Computed values

Q: What does HSE06 hybrid DFT give for a F interstitial complexed with an O interstitial (Fᵢ–Oᵢ) in 4H-SiC (4H polytype, charge 0, spin 1/2, about Cs symmetry, nucleus: Si with 1 O at 1.76 Å and 4 C at 1.83 to 2.22 Å, 2.22 Å from the atom with the most spin) (remark: this charge is never the stable one; the isotropic part lacks core polarization)?
A: The smallest-magnitude principal value of the ²⁹Si hyperfine tensor is 19.9 MHz, the median-magnitude eigenvalue of A(²⁹Si) is 23.7 MHz and the ²⁹Si principal hyperfine coupling constant of largest magnitude is 27.0 MHz.

Q: What does r2SCAN meta-GGA give for Ru (#194) (under uniaxial strain perpendicular to (101̄0), in-plane lattice parameters fixed) (remark: past the first instability in r2SCAN)?
A: The volumetric strain at a tensile strain of 15% is 15.0 %, the volumetric strain at a tensile strain of 18% is 18.0 %, the volumetric strain at a tensile strain of 19.4% is 19.4 %, the volumetric strain at a tensile strain of 21% is 21.0 % and the volumetric strain at a tensile strain of 24% is 24.0 %.

Task: estimate the HSE06 on r2SCAN geometries result for an O atom (neighbours Ga at 1.86 Å (which has 4 O), Ga at 1.87 Å (3 O), Ga at 1.94 Å (4 O); 3.0 Å from the defect) at an O vacancy (charge +1; the missing O was bonded to 1 Ga and 2 Zn; nearest metals Ga at 1.8 Å, Zn at 2.6 Å, Zn at 2.8 Å, In at 3.0 Å and Ga at 3.7 Å) in low-density non-crystalline InGaZnO₄ (mass density 4.75 g/cm³) (remark: a learned potential made the glass; this form is never the stable one in HSE06).
Answer: N_s↑ − N_s↓ in the atom's PAW sphere 0.005 electrons and p-projected spin density integrated over the atomic PAW sphere 0.053 electrons

Task: estimate the rev-vdW-DF2//r2SCAN+rVV10 result for the reaction O-H* + Ru(cymene)(chd) → O-Ru(cymene)(chd·H)* (Ru(cymene)(chd) = (1,3-cyclohexadiene)(p-cymene)ruthenium) at a full inhibitor layer of (dimethylamino)trimethylsilane (bound by SiMe3(NMe2) + H* → SiC3H9* + C2H7N; 2.8 per nm²) on amorphous SiO₂ surface with an OH density of 4.1 nm⁻² (lateral cell area: 1.45 nm²) (remark: not checked against measurements; a spectator ligand has slipped on or left its metal; one patch of a glass that a learned potential made; the slab has a lower form).
Answer: transition-state energy relative to the separated reactants 2.50 eV, activation barrier from the adsorbed state 3.09 eV, E_TS(inhibited) − E_TS(uninhibited), each at its best site 2.98 eV and reaction energy to the adsorbed products, relative to the separated reactants 1.66 eV

Q: What does r2SCAN+rVV10 give for MoO2Cl2 adsorbed on Si(100)-(2×1) with Cl-Si-Si-Cl surface dimers (one Cl per dimer atom) (lateral cell area: 1.18 nm²) (remark: not checked against measurements)?
A: The molecular adsorption energy (negative if bound) is -0.31 eV.

Q: What does HISS give for a F interstitial (Fᵢ) in monoclinic HfO₂ (#14) (total magnetization (μB): 2 for q = +1, 1 for q = 0, metastable minimum for q = +1) (remark: the same atoms are lower as another defect; such values missed their lab check)?
A: The vertical luminescence energy for conduction-band electron capture, initial defect charge +1 is 4.32 eV.

Task: estimate the RPBE-D3//r2SCAN+rVV10 result for H2S adsorbed on β-Si3N4(0001) with 6.0 OH and 6.0 NH per nm² (coverage 0.67 per nm², intact) (remark: not checked against measurements; the surface is metastable, as it has a lower form).
Answer: adsorption energy (negative if bound) -0.32 eV

Task: estimate the rev-vdW-DF2//r2SCAN+rVV10 result for the reaction [C4H9O3P]H* + MoCl5 → [C4H9O3P]MoCl4* + HCl at a full inhibitor layer of butylphosphonic acid (bound by BuPO3H2 → PC4H10O3* + ½ H2; 5.9 per nm²) on bare molybdenum(110) (lateral cell area: 1.54 nm²) (remark: not checked against measurements; from a constrained structure, not a true saddle; the adsorbed precursor is ionized, so this holds only at about one per cell).
Answer: activation barrier from the adsorbed state 5.14 eV